| compound | symmetry | functional | result |
|---|---|---|---|
| LiTiO2 | P-1 | r2SCAN+U | shortest Ti–O distance 1.99 angstrom; shortest Li–O distance 2.14 angstrom |
| EuCu(SeO3)2 | C2/c | r²SCAN | shortest Se–O distance 1.69 angstrom; shortest Cu–O distance 1.99 angstrom; shortest Eu–O distance 2.49 angstrom |
| perovskite TlCrO3 | - | r2SCAN+U | shortest Cr–O distance 1.99 angstrom; shortest Tl–O distance 2.23 angstrom |
| ZnIn2Cl8 | C2/m | r2SCAN+rVV10 | shortest Zn–Cl distance 2.43 angstrom; shortest In–Cl distance 2.46 angstrom |
| Na3TmBi2Se6 | C2/m | r2SCAN+rVV10 | shortest Tm–Se distance 2.84 angstrom; shortest Bi–Se distance 2.93 angstrom; shortest Na–Se distance 2.98 angstrom |
| KBrF5 | C2/c | r²SCAN | shortest Br–F distance 1.87 angstrom; shortest K–F distance 2.75 angstrom |
| Rb3In(OH)6 | R-3c | r²SCAN | shortest O–H distance 0.96 angstrom; shortest In–O distance 2.19 angstrom; shortest Rb–O distance 2.87 angstrom |
| LaScZn | P4/nmm | r²SCAN | shortest Sc–Zn distance 2.78 angstrom; shortest La–Zn distance 2.95 angstrom |